Within DFT (r2SCAN), BaMn3Co8Ge3As2 (P4/nmm) is found to have an E<sub>f</sub> of -0.37 eV atom⁻¹. Within r2SCAN+rVV10, Sn<sub>12</sub>RaTe<sub>13</sub> (P1) is found to have an E<sub>f</sub> of -0.39 eV atom⁻¹. Zr<sub>35</sub>La (P-6m2) was studied in DFT (r2SCAN), where its E<sub>f</sub> equals 0.02 eV atom⁻¹. HgZn2BeTe4 (I-42m) was studied in DFT (r2SCAN), where its E<sub>f</sub> equals -0.44 eV atom⁻¹. Within DFT (r2SCAN), Pd5GeTe2 (I4/mmm) is found to have an E<sub>f</sub> of -0.22 eV atom⁻¹. GaAg<sub>7</sub>Pt<sub>10</sub>B<sub>2</sub> (Cm) was studied in DFT (r2SCAN), where its E<sub>f</sub> equals -0.14 eV atom⁻¹. HfIn<sub>2</sub>I<sub>6</sub> (P2<sub>1</sub>/c) was studied in r2SCAN+rVV10, where its E<sub>f</sub> equals -0.82 eV atom⁻¹. Within DFT (r2SCAN), Pt<sub>5</sub>Y<sub>3</sub>Se (P4/nmm) is found to have an E<sub>f</sub> of -1.33 eV atom⁻¹. Within r2SCAN+rVV10, cesium hexafluorotantalate (R-3) is found to have an E<sub>f</sub> of -3.57 eV atom⁻¹. Within revTPSS, Mo<sub>5</sub>KSeS<sub>9</sub> (P-1) is found to have an E<sub>f</sub> of -0.85 eV atom⁻¹. Within DFT (r2SCAN), Sn<sub>4</sub>Ta<sub>3</sub>Hf<sub>6</sub>C<sub>6</sub> (P-3m1) is found to have an E<sub>f</sub> of -0.74 eV atom⁻¹. Within DFT (r2SCAN), Tc<sub>3</sub>Sc<sub>2</sub>Si (P6<sub>3</sub>/mmc) is found to have an E<sub>f</sub> of -0.52 eV atom⁻¹. Ca<sub>5</sub>KSb<sub>3</sub> (P4/nmm) was studied in r2SCAN+rVV10, where its E<sub>f</sub> equals -0.97 eV atom⁻¹. Within r2SCAN+rVV10, Se2S6 (Fddd) is found to have an E<sub>f</sub> of 0.02 eV atom⁻¹. When InSe (R3m) is measured, the formation enthalpy is -118 kJ/mol, or -0.6115 eV/atom (rhombohedral, 298 K). InSe (R3m) was studied in HSE06+D3, where its E<sub>f</sub> equals -0.60 eV atom⁻¹. Within r2SCAN+rVV10, Al<sub>4</sub>Tl<sub>8</sub>Si<sub>2</sub>Te<sub>3</sub>Se<sub>11</sub> (P1) is found to have an E<sub>f</sub> of -0.62 eV atom⁻¹. Ga<sub>3</sub>CuP<sub>2</sub>Se<sub>2</sub> (P-4m2) was studied in hybrid DFT (HSE06), where its E<sub>f</sub> equals -0.57 eV atom⁻¹. Ru<sub>3</sub>Hf (Cmcm) was studied in DFT (r2SCAN), where its E<sub>f</sub> equals -0.08 eV atom⁻¹. Co<sub>7</sub>W (P-6m2) was studied in DFT (r2SCAN), where its E<sub>f</sub> equals 0.16 eV atom⁻¹. Within DFT (r2SCAN), WGaSn (P4/nmm) is found to have an E<sub>f</sub> of 0.29 eV atom⁻¹. Within r2SCAN+rVV10, SrBa<sub>2</sub>Na<sub>6</sub>Te<sub>6</sub> (P-3m1) is found to have an E<sub>f</sub> of -1.49 eV atom⁻¹. Ag<sub>3</sub>LiGe<sub>2</sub>O<sub>6</sub> (P6<sub>3</sub>/mcm) was studied in DFT (r2SCAN), where its E<sub>f</sub> equals -1.34 eV atom⁻¹. Nb4Mn3Fe (Im-3m) was studied in DFT (r2SCAN), where its E<sub>f</sub> equals 0.04 eV atom⁻¹. Within DFT (r2SCAN), Ba9Ni4Sn5O27 (R-3m) is found to have an E<sub>f</sub> of -2.20 eV atom⁻¹. Within r2SCAN+rVV10, RuSbS (P21) is found to have an E<sub>f</sub> of -0.51 eV atom⁻¹. Within DFT (r2SCAN), Mo<sub>3</sub>Li<sub>2</sub>Se<sub>4</sub> (P1) is found to have an E<sub>f</sub> of -0.90 eV atom⁻¹. Cu<sub>3</sub>NiY<sub>2</sub> (P2<sub>1</sub>/m) was studied in DFT (PBEsol), where its E<sub>f</sub> equals -0.29 eV atom⁻¹. inverse spinel nickel gallate (P4<sub>1</sub>22) was studied in hybrid DFT (HSE06), where its E<sub>f</sub> equals -1.87 eV atom⁻¹. Within hybrid DFT (HSE06), In<sub>2</sub>SrAs<sub>2</sub> (P6<sub>3</sub>/mmc) is found to have an E<sub>f</sub> of -0.73 eV atom⁻¹. SnTa2O6 (P21/m) was studied in DFT (r2SCAN), where its E<sub>f</sub> equals -2.66 eV atom⁻¹. Within DFT (r2SCAN), Ca<sub>5</sub>O<sub>4</sub>S (R-3m) is found to have an E<sub>f</sub> of -2.97 eV atom⁻¹. Sn<sub>15</sub>PbBe<sub>8</sub>Mg<sub>8</sub>P<sub>32</sub> (P-4) was studied in r2SCANh, where its E<sub>f</sub> equals -0.33 eV atom⁻¹.